HSE06 predicts that cubic Ba₂GaO₆Ta in Fm3̄m, cubic has an average electron effective mass of 1.09 m_e.

rVV10 gives monoclinic SSe₃Te₄W₄ in Cm, monoclinic (remark: doubtful) an average electron effective mass of 0.67 m_e.

PBEsol predicts that GaSbO4 in F-43m has an average electron effective mass of 0.29 m_e.

r2SCAN+rVV10+SOC gives monoclinic BiS₃Sc in P2₁/m, monoclinic (remark: doubtful) an average electron effective mass of 0.64 m_e.

r²SCAN gives monoclinic HfO₃Sn in P2₁/m, monoclinic an average electron effective mass of 1.03 m_e.

HSE06 gives Pb3ZnSe4 in I-42m (remark: doubtful) an average electron effective mass of 0.55 m_e.

r²SCAN predicts that orthorhombic BaCu₂GeSe₄ in I222, orthorhombic has an average electron effective mass of 0.38 m_e.

AK13 predicts that tetragonal GeMgN₂ in I4̄2d, tetragonal has an average electron effective mass of 0.32 m_e.

r²SCAN predicts that orthorhombic I₂LiTl in Cmcm, orthorhombic has an average electron effective mass of 0.43 m_e.

mBEEF predicts that monoclinic LuRb₂S₄Sc in P2/m, monoclinic (remark: doubtful) has an average electron effective mass of 0.77 m_e.

WC predicts that tetragonal AsGa₂InP₂ in I4̄m2, tetragonal has an average electron effective mass of 0.06 m_e.

r2SCAN+rVV10 predicts that Ca3In3S3ICl2 in Cm (remark: doubtful) has an average electron effective mass of 0.97 m_e.